a single Ti adatom on bare wurtzite ZnO(10-10) / rev-vdW-DF2 (remark: the same calculation in r2SCAN+rVV10 missed its lab check on metal adatoms; a lower site may have been missed; the adatom is metastable, as it's lower once it enters or rearranges the surface) / E_ads (vs. isolated atom, negative = bound) -4.940 eV
indium zinc oxide (amorphous, 1 In per 1 Zn), Zn atom (neighbours O at 1.90, 1.94, 2.03 and 2.18 Å; nearest metal In at 2.77 Å; 2.93 Å from the defect) at interstitial H (charge +1; as a hydroxyl; nearest metals Zn at 2.5 Å, Zn at 2.5 Å, Zn at 2.5 Å, In at 2.7 Å and In at 2.8 Å) / r²SCAN ΔSCF (remark: not checked against measurements; a learned potential made the glass; includes a lasting rearrangement of the glass; without the cell's charged background, about 0.2 eV higher per unit of positive charge) / Zn 2p chemical shift in binding energy, referenced to the average of all Zn sites in the defect-free film 0.87 eV
Aurivillius-phase SrBi2Ta2O9 in Cmc21, Li on Sr's site / DD-RSH-CAM (remark: a charge may not be stable; this method missed its lab check on levels) / zero-phonon line energy E_ZPL for capture of an electron by the defect with charge 0 3.33 eV / lattice reorganization energy λ (e⁻ capture, initial q = 0) 1.46 eV / mean energy of the phonons coupled to electron capture by a center of charge 0 54 meV / Huang–Rhys factor S (lower bound, electron capture, q = 0) 26.8 / classical CC-diagram barrier to nonradiative electron trapping by a defect of charge 0 0.60 eV / PL band maximum ħω_max for radiative capture of a CBM electron in charge state 0 1.87 eV
InGaZnO4 (R3m) with Mn on 11.1% of the Zn sites (1.4×10²¹ cm⁻³), crystal with Ga and Zn in separate layers, periodic array of neutral dopants, at the undoped r2SCAN lattice, no spin-orbit coupling / TASK on r²SCAN geometries (remark: not checked against measurements) / net magnetic moment per dopant 5 μB / atom-resolved magnetic moment M(Mn) 4.56 μB / moment carried by the atoms neighbouring manganese 0.09 μB
T-phase (P4mm) PbZr0.5Ti0.5O3 (001) layer between two grounded Ir (001) contacts, 17 cation planes thick, ending in (Zr,Ti)O2, ordered alloy, fcc Ir strained to fit the film, abrupt single-domain model, planes counted from the interface that the polarization points away from / r²SCAN+rVV10 (remark: not checked against measurements) / DOS at the Fermi level in cation layer 7 1.1e-06 per eV per cation / DOS at the Fermi level in cation layer 8 2.2e-06 per eV per cation / DOS at the Fermi level in cation layer 9 9.8e-07 per eV per cation / DOS at the Fermi level in cation layer 10 1.3e-05 per eV per cation / DOS at the Fermi level in cation layer 11 2.5e-05 per eV per cation / DOS at the Fermi level in cation layer 12 0.00013 per eV per cation
β-Si3N4(0001) with 6.0 NH2 and 6.0 NH per nm², band of the antisymmetric N-H stretch of NH2 bonded to Si (one mode per cell) at the reacting site after the step Ru(dmbd)(CO)3 → Ru(dmbd)(CO)2* + CO (dmbd = 2,3-dimethylbutadiene), 1.5 nm² cell / rev-vdW-DF2 (remark: the product may have lower forms) / average length of the stretching bonds 1.024 angstrom
V_O near the orthorhombic HfO2(100)/amorphous SiO2 interface, 0.7 Å into the orthorhombic HfO2 from interface 1, total charge +2, reaction: H in the O vacancy + H on a nearby anion → the vacancy + H2 / DFT-HSE06 (remark: one path at one site in one model; not checked against measurements) / energy barrier from the initial state to the transition state 1.12 eV / barrier height for the reverse reaction 0.24 eV / reaction energy ΔE_r (E_FS − E_IS) 0.87 eV
bare m-HfO2(-111) surface, surface Hf atom (bonded to 6 O, and to I of the adsorbate; 1.3 Å below the adsorbate-free surface's top heavy atom; one of 4 alike) beside reacted SiI4 (split into I3Si (on Hf and O) and I (on Hf)), at a coverage of 0.76/nm² / r²SCAN ΔSCF on r²SCAN+rVV10 geometries (remark: its lab check passed, but had no case like this; other products may be lower; less sure for a transition metal in a compound) / hafnium 4f7/2 core-electron binding energy shift (ΔCEBE) from the same level in the substrate -0.07 eV / Hf 4f7/2 core-level shift excluding final-state screening, relative to the same line of the substrate 0.02 eV / final-state (screening) contribution to the Hf 4f7/2 binding energy shift from the substrate line -0.09 eV
Si0.5Ge0.5(100)-(2×1), with one H on each dimer atom, etch step (*Ge)2(*SiH)Ge• + CH3F(g) → (*Ge)2(*SiH)GeF + CH3(g) (the dangling bond taking F from CH3F), 1.22 nm² cell / transition-state theory on r²SCAN+rVV10 (remark: this method missed its lab check on barriers; one random arrangement of the alloy; semilocal DFT tends to lower or remove radicals' barriers) / log10 of the elementary-step rate per free surface site in s⁻¹ from the gas at p = 1 Torr and T = 25 °C -9.3 / log10 of the elementary-step rate per free surface site in s⁻¹ from the gas at p = 1 Torr and T = 250 °C -3.5 / log10 of the elementary-step rate per free surface site in s⁻¹ from the gas at p = 1 Torr and T = 600 °C -0.1 / log10 of the rate constant in s⁻¹ for reaction from the adsorbed state at 25 °C -3.5 / log10 of the rate constant in s⁻¹ for reaction from the adsorbed state at 250 °C 3.6
reactant complex of the gas-phase protolysis MoH2Cp2 + HBr → MoHCp2Br + H2, spin-zero state / ωB97M-V//ωB97X-D3(BJ) (remark: not checked against measurements) / ΔH_298 with respect to the isolated reactants -32.4 kJ/mol
amorphous In-Ga-Zn-O (In:Ga:Zn = 1:4:1), metal with a share of the trapped electrons at an O vacancy holding one H (charge -1; with two electrons trapped on metals) / HSE06 on r²SCAN geometries (remark: such values missed their lab check; a learned potential made the glass; some sites may ionize in a larger cell; some sites include a lasting rearrangement of the glass; most sites are probably less stable than at charge +1) / mean abs(C_Q) of ⁶⁷Zn for 4 sites with Zn as that atom 21.9 MHz / smallest magnitude of C_Q = e²qQ/h for ⁶⁷Zn among 4 sites where the species is Zn 12.4 MHz / ⁶⁷Zn NMR quadrupolar coupling magnitude abs(C_Q), highest of 4 Zn sites 37.0 MHz / spread (1 s.d.) in the absolute value of the nuclear quadrupole coupling constant C_Q of ⁶⁷Zn among 4 sites where the atom is zinc 11.7 MHz / average absolute value of e²qQ/h (C_Q) for ⁷¹Ga at 31 such sites occupied by gallium 25.5 MHz / smallest magnitude of the ⁷¹Ga quadrupole coupling constant C_Q over 31 sites where the metal is Ga 8.3 MHz
step Al(C2H5)3* + CuI* → Al(C2H5)3I* + Cu* on θ-CuAl2(101) terminated by Al/Cu / optB88-vdW//rev-vdW-DF2 (remark: this method puts whole depositions too far uphill) / ΔE_rxn (species adsorbed separately) 0.23 eV